{"compound": "amorphous oxide of In and Zn in the atomic ratio 5:1", "system": "O atom (bonded to 3 In and 1 Zn at 1.95 to 2.47 Å), defect-free, quenched sample 1", "method": "r2SCAN", "remark": "such values missed their lab check; a learned potential made the glass", "¹⁷O C_Q [MHz]": -3.14, "η (EFG)": 0.68}
{"compound": "free pair of neutral phosphorus and selenium atoms", "system": "lowest electronic state found, relative to the separate atoms", "method": "scalar-relativistic MP2", "remark": "not checked against measurements", "E_int at R = 1 Å [eV]": 89.89, "E_int at R = 1.1 Å [eV]": 59.09, "E_int at R = 1.2 Å [eV]": 37.55, "E_int at R = 1.3 Å [eV]": 22.59, "E_int at R = 1.4 Å [eV]": 12.46, "E_int at R = 1.5 Å [eV]": 5.774}
{"compound": "the gas-phase dissociation InHI⁻ → InH + I⁻", "method": "ωB97M-V//ωB97X-D3(BJ)", "remark": "not checked against measurements", "0 K dissociation energy [eV]": 0.95}
{"compound": "Ru2Al3", "space_group": "I4/mmm, tetragonal", "system": "antisite disorder, long-range order parameter 0.90, where 1 is ordered and 0 random", "method": "r2SCAN on PBEsol geometries", "remark": "run without spin, though such a defect may be magnetic", "density of states at the Fermi level [states/(eV atom)]": 0.35, "excess energy per atom over the defect-free crystal [eV atom⁻¹]": 0.090}
{"compound": "4-atom Au cluster on the Al(111) surface", "system": "unreacted with the surface", "method": "r2SCAN+rVV10", "remark": "this method missed its lab check; a larger cell may hold a lower, longer shape", "energy of the heaped or upright form less the flat-lying form [eV]": 0.72}
{"compound": "F_O in a-InGaZnO4", "system": "at an O site originally bonded to Ga at 1.88 Å, Zn at 2.06 Å, Ga at 2.15 Å, In at 2.18 Å, Fermi level at the conduction band minimum, against ½F2 and ½O2", "method": "HSE06", "remark": "a learned potential made the glass; not checked against measurements; one site in one model; may include the glass's own relaxation; in a larger cell the conduction band may take its electrons", "charged-state formation energy (q = -1) [eV]": 0.76}
{"compound": "m-HfO2 (-101) slab in vacuum (P21/c, 6 cation layers)", "system": "bare", "method": "r2SCAN+rVV10", "remark": "not checked against measurements; the k-mesh can miss a band edge", "two-surface average ionization energy (IE) [eV]": 6.79, "mean electron affinity of the two faces [eV]": 2.00, "calculated bandgap energy (counting any surface states) [eV]": 4.79}
{"compound": "Mo3Se4", "space_group": "R-3, rhombohedral", "system": "r2SCAN structure", "method": "r2SCAN with spin–orbit coupling + Boltzmann transport with a constant relaxation time", "remark": "the same calculation in r2SCAN missed its lab check on Hall coefficients for a constant mean free path", "initial slope dρ_H/dB of the ordinary Hall resistivity for B ∥ a at 295 K (negative if electron-like) [×10⁻¹⁰ m³/C]": 23.4, "R_H (ordinary, B → 0, B ∥ c, T = 295 K, negative if electron-like) [×10⁻¹⁰ m³/C]": 38.8, "295 K ordinary Hall coeff. (low field, avg. over directions, − for electrons, + for holes) [×10⁻¹⁰ m³/C]": 28.5}
{"compound": "amorphous Al2O3 with 7.2 OH/nm²", "system": "reaction CoCp(CO)2 → Co(C5H5)(CO)* + CO (CoCp(CO)2 = dicarbonyl(cyclopentadienyl)cobalt), 1.11 nm² cell, gas at 10 Pa", "method": "transition-state theory on ωB97M-V//r2SCAN+rVV10", "remark": "r2SCAN+rVV10 missed its lab check on sticking probabilities; includes a surface proton's move; its electronic state is in doubt; one patch of a glass that a learned potential made; the slab has a lower form; with estimated vibrations", "log10 of the site-normalised net rate (s⁻¹) at 150 °C, parallel reactions not considered": -5.5, "log10 of the site-normalised net rate (s⁻¹) at 250 °C, parallel reactions not considered": -4.5, "log10 of the site-normalised net rate (s⁻¹) at 350 °C, parallel reactions not considered": -3.8, "log10 of the site-normalised net rate (s⁻¹) at 450 °C, parallel reactions not considered": -3.2}
{"compound": "aqueous GeH2(SiH3)-SiH3 + HF + H3O⁺ reaction (Ge–Si cleavage, SiGe cluster model)", "system": "3 further explicit waters, etchant at 1 mol/L, its parts already together, direct path with no adduct", "method": "LC-ωPBE-D3(BJ)/SMD//B3LYP-D4", "remark": "this method missed its lab check", "free energy of the pre-reaction complex with respect to the isolated reactants at 25 °C [kJ/mol]": 29.6, "Gibbs free energy ΔG of transition state 1 (where Ge–F forms, Ge–Si breaks and H is transferred) relative to the reactants at infinite separation at 25 °C [kJ/mol]": 259.7, "Gibbs free energy of the intermediate (bond cleaved, new group on the central atom) relative to the separated reactants at 25 °C [kJ/mol]": 256.2, "G_rel of the 2nd TS (H transfer, 25 °C, reference: reactants at infinite separation) [kJ/mol]": 257.9, "ΔG(separated reactants → product complex) at 25 °C [kJ/mol]": 23.4}
{"compound": "ScAl7N8", "space_group": "Cm", "system": "Ga on Al's site, an ordered alloy, on the 2a site with 4 N neighbours at a mean 1.91 Å, with the pure elements as reservoirs", "method": "HSE06", "remark": "not checked against measurements", "formation energy for E_F in the middle of the band gap [eV]": 1.88, "energetically most favorable charge state, Fermi level halfway between VBM and CBM [e]": 0.00, "defect formation energy ΔH_D,q (q = 0, E_F = E_V) [eV]": 1.88}
{"compound": "ionizing electron–P(SiH3) collision yielding SiH3⁺ + P + 2e in the gas phase", "method": "ωB97M-V//ωB97X-D3(BJ)", "remark": "not checked against measurements", "0 K thermochemical limit for the reaction [eV]": 10.69}
{"compound": "dissociation of adsorbed Nb(CH3)3Cl2 into adsorbed Nb(CH3)2Cl2 and CH3 on the Si-terminated NbSi2(10-12) surface", "method": "r2SCAN+rVV10//rev-vdW-DF2", "remark": "the same calculation in rev-vdW-DF2 missed its lab check", "forward barrier E_a,fwd, referenced to the adsorbed reactant [eV]": 0.17, "transition-state energy referenced to the vapour-phase reactant [eV]": -1.51}
{"compound": "HCl adsorbed on the Si-terminated (111) face of C54-type TiSi2 after preadsorption of 7.3 Cl atoms per nm²", "system": "1.36 nm² cell", "method": "RPBE//rev-vdW-DF2", "remark": "the same calculation in rev-vdW-DF2 missed its lab check on clean surfaces; the surface itself rearranges; the layer rearranges into a lower form than its reference; the layer has a lower arrangement that the search missed; may include a further rebuilding of the surface", "E_ad (negative = bound) [eV]": 0.12, "change in E_ads with respect to the pristine surface (positive = less strongly bound) [eV]": 0.09}
{"compound": "CaCu5", "space_group": "P6/mmm, hexagonal", "system": "averaged over orientations, single crystal with fully diffuse surfaces", "method": "r2SCAN + a Boltzmann size-effect model", "remark": "not checked against measurements; its bulk resistivity comes from a calculation that missed its lab check", "resistivity of a 5 nm wide square wire at 295 K [μΩ cm]": 27.6, "resistivity of a 10 nm wide square wire at 295 K [μΩ cm]": 16.8, "resistivity of a 20 nm wide square wire at 295 K [μΩ cm]": 11.3, "resistivity of a 50 nm wide square wire at 295 K [μΩ cm]": 8.04}
{"compound": "amorphous Si4O5N2 network", "system": "one CH4 molecule, at one cell's lowest site, centred 3.21 Å from the nearest atom of the undisturbed glass, closest contact H to O 2.49 Å", "method": "rev-vdW-DF2 on r2SCAN+rVV10 geometries", "remark": "not checked against measurements; a learned potential made the glass", "E(host + dissolved gas) − E(host) − E(free gas) [eV]": -0.27}
{"compound": "free pair of neutral beryllium and bromine atoms", "system": "lowest electronic state found, classical scattering by the repulsive part of the potential, Be striking Br at rest, by laboratory energy", "method": "scalar-relativistic r2SCAN", "remark": "not checked against measurements", "nuclear stopping power per unit atomic number density at 111 eV [eV Å²]": 44.3, "nuclear stopping power per unit atomic number density at 334 eV [eV Å²]": 67.4, "nuclear stopping power per unit atomic number density at 1113 eV [eV Å²]": 96.3, "nuclear stopping power per unit atomic number density at 3338 eV [eV Å²]": 110}
{"compound": "ordered Hf0.5Zr0.5O2", "space_group": "Pc, monoclinic", "system": "N_O-Va_O pair, polar orthorhombic phase, Hf and Zr in alternate (001) planes, charge -1, on the O site with 2 Hf at 2.12 to 2.24 Å and 2 Zr at 2.15 to 2.26 Å and the O site with 2 Hf at 2.13 to 2.25 Å and 2 Zr at 2.13 to 2.26 Å, atom: Hf with 5 O at 2.07 to 2.23 Å and 1 N at 2.13 Å, 2.1 Å from the defect", "method": "r2SCAN", "net Bader charge on Hf in the ground state [e]": 2.36, "change in Hf Bader charge relative to the perfect crystal [e]": -0.30}
{"compound": "methylated amorphous SiO2 with 2.8 × 10¹⁴ Si-CH3/cm² and 1.4 × 10¹⁴ OH/cm² (SiOCH model)", "system": "tricarbonyl(trimethylenemethane)ruthenium adsorbed on a full inhibitor layer of (dimethylamino)dimethyl(3,3,3-trifluoropropyl)silane (bound by SiMe2(C2H4CF3)(NMe2) + H* → SiC5H10F3* + C2H7N; 0.7 per nm²), 1.45 nm² cell", "method": "transition-state theory on rev-vdW-DF2//r2SCAN+rVV10", "remark": "not checked against measurements; one patch of a glass that a learned potential made; the slab may have a lower form; with estimated vibrations", "150 °C rate constant for desorption as the intact molecule, as log10(k/s⁻¹)": 12.6}
{"compound": "reaction MoH(CO)5(g) → MoH(CO)4(g) + CO(g)", "method": "PBE0-D3(BJ)//ωB97X-D3(BJ)", "remark": "not checked against measurements", "bond dissociation energy (BDE) at 0 K [eV]": 1.54}
{"compound": "the gas-phase reaction Si2Cl6 → SiCl4 + SiCl2", "method": "rev-vdW-DF2//PBE0-D3(BJ)", "remark": "not checked against measurements", "298 K enthalpy of reaction [kJ/mol]": 127.7}
{"compound": "solution-phase reaction H2SO4 + SiF(OH)2(OSiH3) → SiF(OH)2(OS(O)2(OH)) + SiH3(OH) (solvent: water)", "system": "undissociated molecules at 1 mol/L in pure water, no explicit solvent", "method": "LC-ωPBE-D3(BJ)/SMD//B3LYP-D4", "remark": "checked against only a few measurements", "G(products) − G(reactants) at 25 °C [kJ/mol]": 29.4}
{"compound": "the gas-phase ion-pair formation e⁻ + SiH2(NHtBu)2 → SiH(NHtBu)2⁺ + H⁻ + e⁻", "method": "ωB97M-V//ωB97X-D3(BJ)", "remark": "not checked against measurements", "0 K thermochemical limit for the reaction [eV]": 8.36}
{"compound": "Zr6CoAs2", "space_group": "P-62m", "system": "r2SCAN structure", "method": "r2SCAN with spin–orbit coupling", "ρ₀λ product along a (constant mean free path approximation) [×10⁻¹⁶ Ω m²]": 34.5, "ρλ along the c axis at constant λ [×10⁻¹⁶ Ω m²]": 7.42, "ρ×λ figure of merit (constant mean free path, from the isotropic average of the conductivity tensor) [×10⁻¹⁶ Ω m²]": 15.6}
{"compound": "Y3Pt2Ga9", "space_group": "Immm, orthorhombic", "system": "r2SCAN structure, axes a < b < c", "method": "r2SCAN with spin–orbit coupling", "Sharvin conductance per unit area through the (111) plane [×10¹⁵ S/m²]": 0.407}
{"compound": "Pd at the Cu(111)/α-quartz SiO2(0001) coincidence interface with O-terminated SiO2", "system": "one solute atom per 0.66 nm², matched at 4:1 surface cells, rotated by 0°, SiO2 strained by 2.8% and 2.8%", "method": "PBEsol", "remark": "not checked against measurements; an idealized interface, with no sites tried inside the SiO2", "E_seg at the most favorable segregation site, relative to a substitutional site in bulk Cu (negative if bound) [eV]": 0.07}
{"compound": "rutile TiO2 with 1 Ge for Ti in 8 formula units", "system": "(001) film at +2% biaxial strain, space group C2/m", "method": "LDA", "remark": "not checked against measurements", "deformation energy vs. the unstressed lattice [meV per formula unit]": 27.7, "avg. in-plane stress (tensile +, compressive −) [GPa]": 7.0}
{"compound": "aqueous conversion of [Cu(C7H3NO4)(H2O)]⁻ (distorted T-shaped, singlet, ligand bound by 1 carboxyl O and 1 ring N) to [Cu(C7H3NO4)(H2O)]⁻ (square planar, singlet, ligand bound by 2 carboxyl O and 1 ring N)", "system": "ligand, in any protonation state: dipicolinate", "method": "ωB97M-V/SMD//B3LYP-D4 with no outer waters", "remark": "not checked against measurements", "change in standard Gibbs free energy at 25 °C [kJ/mol]": -2.3}
{"compound": "wurtzite GaN", "space_group": "P63mc", "system": "Cd on Ga's site, net spin 1 μB at charge 0 and 0 μB at charge -1", "lab value": "GaN (wurtzite, P63mc): defect level above the valence band 0.55 eV (for Cd, acceptor, Ga site)", "method": "HSE06", "(0/-) CTL above the VBM [eV]": 0.47, "(0/-) CTL below the CBM [eV]": 2.74}
{"compound": "lone Na atom on a substrate-free pristine InSe single layer", "method": "rev-vdW-DF2 on r2SCAN+rVV10 geometries", "remark": "the same calculation in r2SCAN+rVV10 missed its lab check; may not be converged", "binding energy at the global-minimum site with respect to the free atom, positive if bound [eV]": 1.35, "saddle-point energy for permeation relative to the free atom [eV]": 0.94}
{"compound": "R3m InGaZnO4 with 11.1% of the In atoms replaced by Sb (1.4×10²¹ cm⁻³)", "system": "crystal with Ga and Zn in separate layers, periodic array of neutral dopants, at the undoped r2SCAN lattice, no spin-orbit coupling", "method": "TASK on r2SCAN geometries", "remark": "not checked against measurements; one dopant per cell can't show mixed charge states", "number of free carriers per dopant atom in the host bands": 0.00}
{"compound": "beta-Si3N4", "system": "Ti_Si center, net spin 1 μB at charge -1 and 2 μB at charge -2", "method": "r2SCAN", "remark": "this method missed its lab check", "(-/2-) CTL above the VBM [eV]": 4.73, "(-/2-) CTL below the CBM [eV]": 0.26}